Calculated properties

CHGNet 0.3.0 (machine-learned potential) predicts that SnPb<sub>3</sub>Se<sub>4</sub> (space group R-3m) has a volume of 29.4 Å³ per atom.
r²SCAN gives AlCu<sub>5</sub>Hf (space group P4/mmm) a density of 8.661 g/cm³, a mean distance to the nearest neighbour of 2.483 Å, a lattice constant a of 4.352 Å, a lattice constant c of 5.297 Å and a mean distance from the Cu site to its first shell of neighbours of 2.716 Å.
MS0 gives ordered CdSi<sub>0.5</sub>Ge<sub>0.5</sub>P<sub>0.5</sub>As<sub>1.5</sub> (space group P1) (on the lattice of Zn2SiGePAs3) a calculated smallest direct gap of 1.642 eV.
GGA-PBEsol predicts that TiTaNiAu (space group P4mm) has a density of states within about 0.2 eV of the Fermi level of 0.492 states/eV per atom, a mean Fermi velocity of 4.417 10⁵ m/s, a shear modulus (Hill average) of 82.73 GPa, a Young's modulus (Hill average) of 217.3 GPa, an elastic constant C11 of 265.4 GPa and an elastic constant C12 of 168.2 GPa.